Simulation summary

Crystal & Space group & Functional & Result \\
\hline
MoMgF$_6$ & #148 & r²SCAN+U & mean phonon frequency (Mg) 336 cm-1; mean phonon frequency (Mo) 264 cm-1; mean phonon frequency (F) 290 cm-1 \\
Cr$_3$GaMg$_2$S$_8$ & #166 & DFT-r2SCAN & mean phonon frequency (Mg) 266 cm-1; mean phonon frequency (Ga) 149 cm-1; mean phonon frequency (Cr) 235 cm-1; mean phonon frequency (S) 263 cm-1 \\
RhSrBaO$_3$ & #12 & DFT-r2SCAN & mean phonon frequency (Ba) 106 cm-1; mean phonon frequency (Sr) 139 cm-1; mean phonon frequency (Rh) 189 cm-1; mean phonon frequency (O) 348 cm-1 \\
Cr$_4$AlCuTe$_8$ & #216 & r²SCAN+rVV10 & mean phonon frequency 154 cm-1; Debye temperature of the mean phonon frequency 295 K; widest phonon gap 44 cm-1; zero point energy 28.6 meV/atom; isochoric specific heat at 298 K 0.250 J/(g K) \\
ordered Ba$_{1.5}$Ca$_{0.5}$Si & #72 & DFT-r2SCAN & mean phonon frequency 121 cm-1; Debye temperature of the mean phonon frequency 231 K; widest phonon gap 0 cm-1; zero point energy 22.4 meV/atom; isochoric specific heat at 298 K 0.284 J/(g K) \\
fresnoite-type V$_3$K$_2$O$_8$ & - & r²SCAN+U & mean phonon frequency (K) 102 cm-1; mean phonon frequency (V) 392 cm-1; mean phonon frequency (O) 422 cm-1 \\
Fe$_2$Cu$_2$Sr$_3$O$_5$Se$_2$ & #139 & DFT-r2SCAN & mean phonon frequency (Sr) 128 cm-1; mean phonon frequency (Cu) 95 cm-1; mean phonon frequency (Fe) 252 cm-1; mean phonon frequency (O) 365 cm-1; mean phonon frequency (Se) 146 cm-1 \\
Sc2O2S & P63/mmc & DFT-r2SCAN & mean phonon frequency (Sc) 266 cm-1; mean phonon frequency (O) 436 cm-1; mean phonon frequency (S) 263 cm-1 \\
BaO & #194 & r²SCAN+rVV10 & mean phonon frequency (Ba) 101 cm-1; mean phonon frequency (O) 255 cm-1 \\
rhombohedral ErOF & - & DFT-r2SCAN & mean phonon frequency (Er) 144 cm-1; mean phonon frequency (O) 452 cm-1; mean phonon frequency (F) 295 cm-1 \\
ZrCuSiP & P4/nmm & DFT-r2SCAN & mean phonon frequency (Zr) 187 cm-1; mean phonon frequency (Cu) 153 cm-1; mean phonon frequency (Si) 293 cm-1; mean phonon frequency (P) 294 cm-1 \\
ordered Rb$_{0.5}$Li$_{0.5}$NH$_2$ & #62 & r²SCAN+rVV10 & mean phonon frequency (Rb) 79 cm-1; mean phonon frequency (Li) 406 cm-1; mean phonon frequency (N) 400 cm-1; mean phonon frequency (H) 1567 cm-1 \\